Computed values

According to r2SCAN meta-GGA, tetragonal Ba5Ga2In [I4/mcm, no. 140] has a field gradient Vzz (In) of -3.91 ×10²¹ V/m², a field gradient's asymmetry (In) of 0.00, a quadrupole coupling size (In) of 73.1 MHz, a highest NQR line (In) of 12.2 MHz, a field gradient Vzz (Ga) of -6.59 ×10²¹ V/m² and a field gradient's asymmetry (Ga) of 0.06.
According to r2SCAN meta-GGA, monoclinic CLiO7PSn [P2_1/m, no. 11] has a field gradient Vzz (Li) of -0.18 ×10²¹ V/m², a field gradient's asymmetry (Li) of 0.87, a quadrupole coupling size (Li) of 0.174 MHz, a highest NQR line (Li) of 0.097 MHz, a field gradient Vzz (Sn) of -8.15 ×10²¹ V/m² and a field gradient's asymmetry (Sn) of 0.70.
According to r2SCAN meta-GGA, orthorhombic Mg6Rh5Sn [Immm, no. 71] has a field gradient Vzz (Sn) of 12.8 ×10²¹ V/m² and a field gradient's asymmetry (Sn) of 0.34.
At the r2SCAN meta-GGA level, orthorhombic Ga5SrZn2 [Immm, no. 71] shows a field gradient Vzz (Sr) of 2.02 ×10²¹ V/m², a field gradient's asymmetry (Sr) of 0.19, a quadrupole coupling size (Sr) of 14.9 MHz, a highest NQR line (Sr) of 2.47 MHz, a field gradient Vzz (Zn) of 2.79 ×10²¹ V/m² and a field gradient's asymmetry (Zn) of 0.36.